Simulation summary

Crystal	Space group	Case	Functional	Result
SrLaRhRuO6	Pm	double counting: following, bands: r2scan, kelvin: 600	r²SCAN+DMFT at 600 K	resistivity's change with a tenth of the assumed scattering rate 11 %; paramagnet's power factor at 600 K by DMFT 0.0 μW/(cm K²); paramagnet's electronic thermal conductivity at 600 K by DMFT 0.2 W/(m K)
MnFe3Ge6	No. 116	double counting: fixed, bands: r2scan, kelvin: 600	r²SCAN+DMFT at 600 K with a fixed double counting	resistivity's change with a tenth of the assumed scattering rate 42 %; paramagnet's electronic thermal conductivity at 600 K by DMFT 1.9 W/(m K)
DyMnNi4	No. 216	double counting: fixed, bands: r2scan, kelvin: 600	r²SCAN+DMFT at 600 K with a fixed double counting	resistivity's change with a tenth of the assumed scattering rate 56 %
Mn2AsTe	P-6m2	double counting: fixed, bands: r2scan, kelvin: 600	r²SCAN+DMFT at 600 K with a fixed double counting	resistivity's change with a tenth of the assumed scattering rate 2 %; paramagnet's power factor at 600 K by DMFT 0.0 μW/(cm K²); paramagnet's electronic thermal conductivity at 600 K by DMFT 6.7 W/(m K)
Ba2Mn3GaAs4	C222	double counting: fixed, bands: r2scan, kelvin: 600	r²SCAN+DMFT at 600 K with a fixed double counting	resistivity's change with a tenth of the assumed scattering rate 0.00 %; paramagnet's power factor at 600 K by DMFT 4.3 μW/(cm K²); paramagnet's electronic thermal conductivity at 600 K by DMFT 1.5 W/(m K)
Cu3GeO4	R3m	double counting: following, bands: r2scan, kelvin: 600	r²SCAN+DMFT at 600 K	resistivity's change with a tenth of the assumed scattering rate 57 %
VAg4Au4	No. 139	double counting: fixed, bands: r2scan, kelvin: 600	r²SCAN+DMFT at 600 K with a fixed double counting	resistivity's change with a tenth of the assumed scattering rate 37 %; paramagnet's power factor at 600 K by DMFT 3.2 μW/(cm K²); paramagnet's electronic thermal conductivity at 600 K by DMFT 20.8 W/(m K)
Mn4Fe	No. 198	double counting: fixed, bands: r2scan, kelvin: 600	r²SCAN+DMFT at 600 K with a fixed double counting	resistivity's change with a tenth of the assumed scattering rate 0.00 %; paramagnet's power factor at 600 K by DMFT 0.1 μW/(cm K²); paramagnet's electronic thermal conductivity at 600 K by DMFT 10.4 W/(m K)